First-principles data

Compound & Symmetry & Case & Theory & Remark & Result \\
\hline
electron-induced loss of a singly charged fluorine cation from gas-phase AlF3(C2H4) leaving neutral AlF2(C2H4) and 2 free electrons & - & - & B2GP-PLYP-D3(BJ)//ωB97X-D3(BJ) & not checked against measurements & thermochemical threshold energy at 0 K 23.61 eV \\
amorphous SiO2 with 4.1 OH per nm² & - & inhibitor layer of CF3C2H4SH (bound by CF3C2H4SH + OH* → C3H4SF3* + H2O), 1.45 nm² cell & ωB97M-V//r2SCAN+rVV10 & r2SCAN+rVV10 missed its lab check on layers' densities and losses; one patch of a glass that a learned potential made; the full layer is unfavourable at 200 °C and 100 Pa; the slab has a lower form; this layer may not form & saturation coverage (until sites run out or further molecules gain over 0.6 eV less than the first) 3.4 molecules per nm² \\
amorphous Al2O3 surface with an OH density of 7.2 nm⁻² & - & reaction Ru(chd)(CO)3 → Ru(chd)(CO)2* + CO (Ru(chd)(CO)3 = tricarbonyl(1,3-cyclohexadiene)ruthenium), 1.11 nm² slab cell, gas phase at 10 Pa & transition-state theory on ωB97M-V//r2SCAN+rVV10 & r2SCAN+rVV10 missed its lab check on sticking probabilities; one patch of a glass that a learned potential made; other bonds change too; the slab has a lower form & log10 of the net rate per site in s⁻¹, ignoring competing reactions (150 °C) -9.0; log10 of the net rate per site in s⁻¹, ignoring competing reactions (250 °C) -7.5; log10 of the net rate per site in s⁻¹, ignoring competing reactions (350 °C) -6.4; log10 of the net rate per site in s⁻¹, ignoring competing reactions (450 °C) -5.6 \\
RP-structured Sr4Ti3O10 & - & (001) film clamped to the lattice of SrMoO3, space group Aea2 & PBEsol & not checked against measurements & lowest zone-center optical phonon (34-atom cell, no LO-TO splitting) 48 cm-1; highest zone-center optical phonon (34-atom cell, no LO-TO splitting) 799 cm-1 \\
cubic Ir & Fm-3m & self-supporting film (orientation (111), thickness 0.67 nm), thickness: 3 atomic layers, top-side adsorbate: ordered N at 7.8 atoms/nm², temperature: 300 K, transport direction: [10-1] & RPBE on rescaled r2SCAN geometries & not checked against measurements & ballistic conductance per width 11.3 G₀/nm; ballistic conductance per cross-sectional area 1.30 ×10¹⁵ S/m²; ratio to the bulk's ballistic conductance per area 0.652; ratio to the bulk's conductivity (at the same constant relaxation time) 0.405; ratio to the clean film's ballistic conductance (along the same crystal direction) 0.626 \\
amorphous Si3N4 surface with 4.3 NH2 nm⁻² and 4.3 NH nm⁻² & - & reaction N-H* + AlEt3 → N-AlEt2* + C2H6 (AlEt3 = triethylaluminium), 1.16 nm² slab cell, gas phase at 10 Pa & transition-state theory on optB88-vdW//r2SCAN+rVV10 & r2SCAN+rVV10 missed its lab check on sticking probabilities; its edge-sharing tetrahedra may be unusually reactive; one patch of a glass that a learned potential made; the slab has a lower form & log10 of the net rate per site in s⁻¹, ignoring competing reactions (150 °C) 1.3; log10 of the net rate per site in s⁻¹, ignoring competing reactions (250 °C) 3.3; log10 of the net rate per site in s⁻¹, ignoring competing reactions (350 °C) 3.7; log10 of the net rate per site in s⁻¹, ignoring competing reactions (450 °C) 2.9 \\
single gas-phase pair of neutral Be and Ca atoms & - & lowest-lying state found, unrestricted orbitals & scalar-relativistic MP2 & less sure, as one determinant describes the pair poorly; unlike r2SCAN's & net number of unpaired spins (2.6 Å apart) 0.00 \\
bare NiAl(110) & - & Cl atom (bonded to Al and 2 Ni of the surface) of reacted PCl3 (split into P (on Al and Ni) and 3 × Cl (on Al and Ni)), coverage 1.08 per nm² & r2SCAN ΔSCF on r2SCAN+rVV10 geometries & its lab check passed, but had no case like this; other products may be lower & core-level Cl 2p3/2 binding energy (from the Fermi level, calibrated to one measured line) 198.94 eV \\
zinc blende AlP & - & H incorporated on the P sublattice (HP), +2 charge state, H displaced from the lattice site on relaxation, without phonon–carrier scattering & r2SCAN + T-matrix and Boltzmann transport & this method missed its lab check on dopants that give free carriers; the defect's scattering is probably a little low & lattice thermal conductivity at 300 K (1e17 defects/cm³) 105 W/(m K); lattice thermal conductivity at 300 K (1e18 defects/cm³) 103 W/(m K); lattice thermal conductivity at 300 K (1e19 defects/cm³) 85.5 W/(m K); lattice thermal conductivity at 300 K (1e20 defects/cm³) 40.8 W/(m K); lattice thermal conductivity at 300 K (1e21 defects/cm³) 13.4 W/(m K) \\
the fourth transition state in the aqueous cleavage of the Si-O bond of Si(OSiH3)F2-OSiH3 (a cluster model of SiO2) by water (helped by H2PO4⁻) & - & 3 further explicit waters, etchant at 1 mol/L, associative path; at this point: Si-O breaks & ωB97M-V/SMD//B3LYP-D4 & - & Si-O Wiberg bond order (bond to the leaving group) 0.21; intrinsic atomic orbital charge on the central Si 2.00 e; intrinsic atomic orbital charge on the leaving O -0.87 e \\
tetragonal strontium nickel germanide SrNi2Ge2 & I4/mmm & r2SCAN lattice parameters and atomic positions & HSE06 & - & mean Fermi velocity 7.37 ×10⁵ m/s \\
Co/1H-WS2 monolayer with one upper-face S monovacancy (one Co atom, no substrate) & - & at its adsorption site for approach from above, sheet supercell of 80 atoms & r2SCAN+rVV10 & - & highest filled level relative to the vacuum (on the atom's side) -5.37 eV; lowest empty level relative to the vacuum (on the atom's side) -4.27 eV \\
bcc-W(110)/hcp-Ti(0001)/bcc-W(110) trilayer with 7 atomic layers of Ti & - & bottom-up layer order, 15:14:15 surface-cell ratio, up to 1.3% applied strain, close-packed rows parallel & r2SCAN & an idealized interface & interlayer spacing (between the lower W and the Ti) 2.29 Å; shortest W-Ti distance (between the lower W and the Ti) 2.67 Å \\
hexafluorobutadiene adsorbed on bare bixbyite In2O3(111) & - & molecularly adsorbed at 0.56 per nm² & r2SCAN+rVV10 & electrons probably enter the slab's conduction band, so it's sensitive to the cell and method; a lower structure may have been missed; a bond of the surface opens & shortest bond from adsorbate C to surface O 1.35 Å; largest change in C-C bond length on adsorption 0.193 Å; largest change in C-F bond length on adsorption 0.069 Å \\
amorphous In-Zn oxide (In:Zn = 1:3) & - & O atom (bonded to 1 In and 3 Zn; 2.45 Å from the defect) at interstitial H (charge -1; as H on metal; nearest metals Zn at 1.7 Å, Zn at 1.7 Å, Zn at 2.5 Å, Zn at 2.7 Å and Zn at 2.8 Å) & r2SCAN & such values missed their lab check; a learned potential made the glass; usually not the lowest form at this charge; the sign means little, as η is near 1 & quadrupole coupling C_Q of ¹⁷O 2.73 MHz; field-gradient asymmetry η 0.94 \\
rupture of the silicon–silicon bond in a Si(SiH3)(OH)2-SiH3 cluster representing silicon by HF together with H3O⁺ in aqueous medium & - & 3 additional explicit water molecules, 1 M preassociated etchant, associative pathway & r2SCAN-D4/SMD//B3LYP-D4 & this method missed its lab check & Gibbs energy barrier at 25 °C (largest rise from the reactants or any minimum reached first) 91.8 kJ/mol; log10 of the Eyring rate per bond in s⁻¹ (25 °C, 1 mol/L of preassociated etchant) -3.3 \\
Al(CH3) overlayer on IrAl(110) with both Al and Ir exposed & - & surface cell area 1.02 nm² & rev-vdW-DF2 & the surface itself rearranges; a forced packing, past saturation & work function (10.8 per nm²) 3.51 eV \\
the aqueous equilibrium [MoO3(OH)]⁻ + C4H6O6 ⇌ [MoO2(C4H4O6)(OH)(H2O)]⁻ & - & ligand, in any protonation state: L-tartrate & DLPNO-CCSD(T)/CBS//B3LYP-D4 plus ωB97M-V/SMD solvation with no outer waters & not checked against measurements, and ωB97M-V/SMD's mean absolute error on binding constants is 8.1 log units & log10 of the equilibrium constant at 25 °C 2.7 \\
diamond(100)-(2×1), with one H on each dimer atom & - & - & r2SCAN on r2SCAN+rVV10 geometries & - & electronic dielectric constant (in the middle of a thin slab, along its normal) 6.0 \\
one Sb atom on free-standing monolayer 1H-TaS2 with two S vacancies, one in each face and as close as they can be & - & - & r2SCAN+rVV10 on rev-vdW-DF2 geometries & not checked against measurements; noisy, as this method makes the sheet falsely magnetic & barrier to pass through the sheet from where it lands 0.76 eV \\
c-[C(O)CH2CH2CHCHCH2CH2CH]* + O* → c-[C(O)CH2CHCHCHCH2CH2CH]* + OH* on Cu(111) & - & - & r2SCAN+rVV10//rev-vdW-DF2 & not checked against measurements & reaction energy (each species adsorbed separately) -0.46 eV \\
m-phase Hf0.5Zr0.5O2 (P21/c), uncompensated V_O site fraction 3.12% & - & σ = 0, single SQS configuration, Hf16Zr16O62 & r2SCAN+rVV10 & not checked against measurements & energy relative to the polar Pca21 phase -28.8 meV per formula unit \\
gas-phase dissociative ionization e⁻ + In(OiPr)3 → In(OiPr)2 + OiPr⁺ (rearranged) + 2 e⁻ & - & - & B2GP-PLYP-D3(BJ)//ωB97X-D3(BJ) & not checked against measurements & thermochemical threshold energy at 0 K 8.75 eV \\
gas-phase dissociation InMeEt → InMe + C2H5 & - & - & CCSD(T)//ωB97X-D3(BJ) & not checked against measurements & bond dissociation energy at 0 K 0.84 eV \\
NH3-aided aqueous reaction of water with the SiO2 model cluster SiF3-OSiH3 that breaks the Si–O bond & - & associative attack at 1 molar etchant, with 3 more water molecules included explicitly & ωB97M-V/SMD//B3LYP-D4 & this method missed its lab check & electronic energy of the fourth transition state relative to the separated reactants (3 H transfers) -54.5 kJ/mol; electronic energy of the fourth intermediate relative to the separated reactants (adduct) -79.2 kJ/mol; electronic energy of the fifth transition state relative to the separated reactants (Si-O breaks) -75.8 kJ/mol; electronic energy of the product complex relative to the separated reactants -108.2 kJ/mol \\
gaseous SiCl(SH)⁺ & - & doublet, cation of: chloro(sulfanyl)silicon & ωB97X-D3(BJ) & - & harmonic wavenumber (mode 1 of 6 in ascending order) 168 cm-1; harmonic wavenumber (mode 2 of 6 in ascending order) 325 cm-1; harmonic wavenumber (mode 3 of 6 in ascending order) 533 cm-1; harmonic wavenumber (mode 4 of 6 in ascending order) 701 cm-1; harmonic wavenumber (mode 5 of 6 in ascending order) 800 cm-1; harmonic wavenumber (mode 6 of 6 in ascending order) 2694 cm-1 \\
hexagonal MoTe2 & - & H incorporated on the Te sublattice (HTe) & DD-RSH-CAM & this method missed its lab check on levels & emission width at 300 K (hole capture at charge -1) 0.19 eV \\
H3PO4-assisted hydrolysis of the Si–N bond in the silicon nitride cluster model Si(NH2)3-NHSiH3 in aqueous solution & - & associative attack at 1 molar etchant, with 3 more water molecules included explicitly & r2SCAN-D4/SMD//B3LYP-D4 & this method missed its lab check; in ωB97M-V/SMD it lies below a neighboring minimum, so is no barrier from that side & Gibbs energy of the second transition state relative to the separated reactants (H transfer, 25 °C) -13.3 kJ/mol; Gibbs energy of the third transition state relative to the separated reactants (3 H transfers, 25 °C) -23.4 kJ/mol; Gibbs energy of the fourth transition state relative to the separated reactants (H transfer, 25 °C) -57.7 kJ/mol \\
aqueous-phase Si–O bond scission by HF + H3O⁺ in the SiO2 model cluster Si(OSiH3)2(OH)-OH & - & 3 additional explicit water molecules, 1 M preassociated etchant, associative pathway & DLPNO-CCSD(T)/CBS//B3LYP-D4 plus ωB97M-V/SMD solvation & this method missed its lab check & Gibbs energy of the reactant complex relative to the separated reactants (25 °C) 25.4 kJ/mol; Gibbs energy of the first transition state relative to the separated reactants (Si-F forms and H transfer, 25 °C) 73.8 kJ/mol; Gibbs energy of the first intermediate relative to the separated reactants (adduct, 25 °C) 52.4 kJ/mol; Gibbs energy of the second intermediate relative to the separated reactants (adduct, 25 °C) 39.1 kJ/mol; Gibbs energy of the third intermediate relative to the separated reactants (adduct, 25 °C) 39.5 kJ/mol; Gibbs energy of the fourth intermediate relative to the separated reactants (adduct, 25 °C) 21.6 kJ/mol \\
tetragonal LuNi2B2C & I4/mmm & r2SCAN lattice parameters and atomic positions & LAK + Boltzmann transport with a constant mean free path & the same calculation in r2SCAN missed its lab check & apparent carrier density from the size of the mean Hall coefficient at 295 K 2.56 ×10²² cm⁻³; Hall mobility at 295 K per nm of mean free path 2.50 cm²/(V s) \\
gas-phase reaction SiH3I → SiH2I + H & - & - & a collision-limit estimate on r2SCAN-D4//PBE0-D3(BJ) & not checked against measurements & log10 of an upper bound on the high-pressure rate constant in s⁻¹ (200 °C) -22.0; log10 of an upper bound on the high-pressure rate constant in s⁻¹ (300 °C) -15.2; log10 of an upper bound on the high-pressure rate constant in s⁻¹ (400 °C) -10.3 \\
amorphous In-Ga-Zn-O (In:Ga:Zn = 1:2:1) & - & Ga atom (bonded to 4 O; to 5 O without the defect; 3.61 Å from the defect) at interstitial H (charge -1; as H on metal; nearest metals Ga at 1.7 Å, Zn at 1.7 Å, Ga at 2.5 Å, Zn at 2.7 Å and Ga at 3.0 Å) & r2SCAN & such values missed their lab check; a learned potential made the glass; usually not the lowest form at this charge; includes a lasting rearrangement of the glass & quadrupole coupling C_Q of ⁷¹Ga -15.3 MHz; field-gradient asymmetry η 0.28 \\